Calculated properties

| crystal | space group | case | functional | calculated band gap [eV] |
|---|---|---|---|---|
| tetragonal ordered W0.5Mo0.5O3 | P4/nmm | at 2.5 GPa | HSE06@PBE | 1.81 |